DFT results

[r2SCAN ΔSCF on r2SCAN+rVV10 geometries] adsorbate-free CoSi2(111) cut to expose an intact Si-Co-Si sandwich layer, W atom (bonded to 5 Cl, and to Co and 2 Si of the surface) of intact adsorbed WCl5, areal coverage of 0.91 per square nanometer (remark: its lab check passed, but had no case like this; may be in another magnetic state; its calibration, in a metal, may not carry over; at best metastable, as a reacted form is lower; less sure for a transition metal in a compound): E_B(W 4f7/2) (E_F = 0, calibrated to one experimental line) = 31.89 eV
[r2SCAN ΔSCF on r2SCAN+rVV10 geometries] pristine W(110), surface W atom (bonded to 10 W, and to C and Ni of the adsorbate; level with the adsorbate-free surface's top heavy atom; one of 2 alike) beside the adsorbed product of the step Ni(CO)4 → Ni(CO)3* + CO*, areal coverage of 0.88 per square nanometer (remark: its lab check passed, but had no case like this; the product may have lower forms): E_B(W 4f7/2) (E_F = 0, calibrated to one experimental line) = 31.15 eV, W 4f7/2 CLS relative to the substrate component = -0.24 eV, ΔBE_initial(W 4f7/2) vs. substrate peak = -0.18 eV, ΔBE_final(W 4f7/2) vs. substrate peak = -0.06 eV
[r2SCAN ΔSCF on r2SCAN+rVV10 geometries] bare GaN(10-10), W atom (bonded to 6 F, and to N of the surface) of intact adsorbed WF6, coverage 1.01 per nm² (remark: its lab check passed, but had no case like this; partly dissociated, with a bond stretched by over 18%; its calibration, in a metal, may not carry over; less sure, as electrons probably drifted into a level that the hole pulls down; functionals disagree widely; less sure for a transition metal in a compound): W 4f7/2 BE (vs. E_vac of the adsorbate-free surface, one-point calibration to experiment) = 41.33 eV
[PBEsol ΔSCF on r2SCAN geometries] amorphous Al2O3 sandwiched between two W(110) electrodes, W atom (bonded to 1 O at 2.23 Å, 8 W at 2.67 to 3.27 Å and 2 Al at 3.00 to 3.13 Å; in the electrode's outer plane) in a stack (remark: atoms' shifts narrowly missed their lab check; one small model of the interface; the stack has a lower, rebuilt form): W 4f7/2 core-electron binding energy (CEBE) from the Fermi level, with one-line calibration to experiment = 31.23 eV, ΔE_B(W 4f) relative to the mean line inside the electrode = 0.08 eV, tungsten 4f binding energy shift excluding final-state screening, measured from the average line inside the electrode = 0.21 eV, final-state (screening) contribution to the W 4f binding-energy shift, referenced to the electrode-interior average = -0.13 eV
[HSE06 ΔSCF on r2SCAN+rVV10 geometries] AlN (10-10) face with all top aluminum sites singly occupied by OH and all top nitrogen sites singly occupied by hydrogen, W atom (bonded to 6 F, and to O of the surface) of intact adsorbed WF6, areal coverage of 1.08 per square nanometer (remark: its lab check passed, but had no case like this; the surface is metastable, as it has a lower form; partly dissociated, with a bond stretched by over 18%; its calibration, in a metal, may not carry over; at best metastable, as a reacted form is lower; a bond of the surface opens; less sure, as electrons probably drifted into a level that the hole pulls down; functionals disagree widely; less sure for a transition metal in a compound): W 4f7/2 BE (vs. E_vac of the adsorbate-free surface, one-point calibration to experiment) = 42.84 eV